DFT results

the aqueous cleavage of the Si-Si bond of Si(OH)2-Si on an edge of a ten-atom cage cut from silicon and capped with H, as on a (100) face (a cluster model of silicon) by water, 3 further explicit waters, in pure water, direct path with no adduct / ωB97M-V/SMD//B3LYP-D4 (remark: this method missed its lab check) / in vacuo electronic energy contribution to the free energy of activation at 25 °C: 53.8 kJ/mol / implicit-solvent correction to the activation free energy at 25 °C: -28.4 kJ/mol / ΔZPE‡ at 25 °C: -3.9 kJ/mol / thermal enthalpy contribution to ΔG‡ at 25 °C: -0.2 kJ/mol / entropy term (-TΔS) of the free energy barrier at 25 °C: 44.9 kJ/mol
MgAu2Ga (space group P63/mmc), (10-10) top surface, current along [-12-10], single crystal with fully diffuse surfaces / r2SCAN + a Boltzmann size-effect model (remark: not checked against measurements; its bulk resistivity comes from a calculation that missed its lab check) / square-wire resistivity at 295 K and 5 nm linewidth: 27.8 micro-ohm cm / square-wire resistivity at 295 K and 10 nm linewidth: 17.0 micro-ohm cm / square-wire resistivity at 295 K and 20 nm linewidth: 11.6 micro-ohm cm
OH-terminated a-MoO3 (4.1 OH/nm²) as a model for molybdenum native oxide, reaction [C2H3O2]* + HfCl4 → Cl* + [C2H3O2]HfCl3* at a full inhibitor layer of acetic acid (bound by AcOH + OH* → C2H3O2* + H2O; 4.1 per nm²), 1.46 nm² cell / r2SCAN+rVV10 (remark: not checked against measurements; a surface atom is drawn up, over an unknown barrier; in the adsorbed product the ligand only bridges to the surface; one patch of a glass that a learned potential made; other bonds change too; the reference layer relaxed to a lower form) / ΔE, separated reactants → adsorbed products: -1.26 eV
aqueous [RuF4(OH)2]²⁻, octahedral, triplet / ωB97M-V/SMD//B3LYP-D4 with no outer waters / WBI_min(Ru–F): 0.36 / highest Wiberg bond index (WBI) between Ru and F: 0.50 / Ru–OH Wiberg bond index (min): 0.65 / maximum Ru–OH Wiberg bond index: 0.66
a-InGaZnO4 surface with an areal OH density of 6.9 × 10¹⁴ cm⁻², reaction O-H* + SiHCl3 → O-SiHCl2* + HCl (first ligand exchange), 1.16 nm² cell / HSE06-D3(BJ)//r2SCAN+rVV10 (remark: one patch of a glass that a learned potential made) / calculated band gap of the thin slab before the reaction step (surface states included): 3.01 eV / top of the slab's occupied states referenced to vacuum before the step: -6.69 eV / lowest unoccupied energy level of the starting slab with respect to vacuum: -3.68 eV / calculated thin-slab Eg at the TS including surface states: 2.92 eV / calculated thin-slab band gap including surface states after the reaction and removal of any gaseous product: 2.96 eV / highest occupied level of the slab relative to the vacuum level after the reaction and removal of any gaseous product: -6.79 eV
SiH2F2 adsorbed on Ni-terminated δ-Ni2Si(100) (axes b < a < c) / optB88-vdW//rev-vdW-DF2 (remark: the same calculation in rev-vdW-DF2 missed its lab check) / binding energy to the surface (negative if bound): -1.63 eV / formation energy (gas-phase references: HF, SiH4, H2): -4.21 eV
ruthenium aluminide (RuAl) (space group Pm-3m), vacancy-mediated Pt diffusion, on Al's site, paired with a vacancy of Al, rich limits set by the pure elements or spontaneous vacancies, ignoring other compounds / RPBE on r2SCAN geometries (remark: the same calculation in r2SCAN missed its lab check; a lower, disordered structure isn't counted; a structure wasn't relaxed in its final electronic state; an upper bound; the vacancy wasn't relaxed in its final electronic state; diffusion in real samples may be far faster) / activation energy of diffusion with equilibrium vacancies, Ru-rich: 4.92 eV / activation energy of diffusion with equilibrium vacancies, Al-rich: 6.19 eV
gaseous TiClBr, name: bromochlorotitanium / ωB97M-V//ωB97X-D3(BJ) (remark: a ground state's spin is unsure; the ion may have a lower form) / Ti 3d character of the excess-electron orbital in the relaxed anion: 94 % / rms radius of the added electron's orbital at the anion equilibrium geometry: 1.1 Å